Co2CuPtTi2Si6 (Pm) was studied in DFT-r2SCAN (remark: doubtful: the cell's symmetry or starting geometry may have kept it from a lower structure), where its volume per atom equals 14.9 Å³/atom.
trigonal Sc-Cu-In compound Sc₂CuIn₃ (No. 156) was studied in DFT-HSE06, where its volume per atom equals 21.5 Å³/atom.
hexagonal vanadium chromium phosphide V₂CrP₆ (No. 191) was studied in TM, where its volume per atom equals 12.3 Å³/atom.
Within DFT-PBEsol, tetragonal potassium calcium hydride K₂CaH₄ (No. 139) is found to have a volume per atom of 19.1 Å³/atom.